Computed values

cubic NaO4I (space group F-43m) was studied in PBE, where its theoretical smallest direct gap equals 1.943 eV.